Calculated properties

- tetragonal Ag2HgSiTe4 (space group I-42m): BLYP (remark: doubtful: it includes the strain energy of another functional's geometry) energy of formation -0.10 eV/atom
- orthorhombic AgYAl4 (space group Immm): SG4 energy of formation -0.20 eV/atom
- triclinic RbSnInBr5Cl (space group P1): PBEsol energy of formation -1.19 eV/atom
- tetragonal YHf2N3 (space group I4/mmm): r2SCAN energy of formation -1.88 eV/atom
- rhombohedral TiFeCo3Au (space group R3m): PBEsol (remark: doubtful) energy of formation -0.19 eV/atom
- cubic HfZrMn4 (space group F-43m): HSE06 (remark: doubtful) energy of formation 0.11 eV/atom
- orthorhombic ScGaN2 (space group Amm2): r2SCAN energy of formation -1.13 eV/atom
- orthorhombic Na2H2I3Br (space group Fmm2): rSCAN (remark: doubtful: it includes the strain energy of another functional's geometry) energy of formation -0.87 eV/atom
- orthorhombic SrIn2O4 (space group Cmcm): SevenNet-l3i5 (machine-learned potential) energy of formation -1.94 eV/atom
- V5Ru3 (space group Cmmm): AM05 (remark: doubtful: it includes the strain energy of another functional's geometry) energy of formation -0.29 eV/atom
- tetragonal TiTaNb2Ge2 (space group P4mm): PBEsol energy of formation -0.45 eV/atom
- monoclinic K2SbBr5 (space group C2): r2SCAN energy of formation -1.43 eV/atom
- BaZn2GaSn (space group I4mm): vdW-DF-cx energy of formation -0.43 eV/atom
- orthorhombic Na3BaCa2P2Sb (space group Amm2): PBEsol energy of formation -0.78 eV/atom
- Zn2PBr (space group P-4m2): r2SCAN energy of formation -0.60 eV/atom
- tetragonal CaRuO4 (space group I41/a): r²SCAN+rVV10 energy of formation -1.83 eV/atom
- tetragonal LuRuIrGa2 (space group I-4m2): HSE06 energy of formation -0.66 eV/atom
- cubic CTe2 (space group Pa-3): r²SCAN+D3(BJ) energy of formation 1.13 eV/atom
- monoclinic Mg4HgO5 (space group C2/m): r2SCAN energy of formation -2.38 eV/atom
- KSe8 (space group I-4m2): SevenNet-0 (machine-learned potential) energy of formation -0.22 eV/atom
- Hg2Zn4S5Se (space group R3m): vdW-DF-cx energy of formation -0.65 eV/atom
- monoclinic BaAs2Bi (space group C2/m): HSE06 (remark: doubtful: it includes the strain energy of another functional's geometry) energy of formation -0.61 eV/atom
- tetragonal SbTeO (space group I4/mmm): r²SCAN+D3(BJ)-ATM energy of formation -0.56 eV/atom
- Pb3ZnSTe3 (space group Amm2): MS1 energy of formation -0.35 eV/atom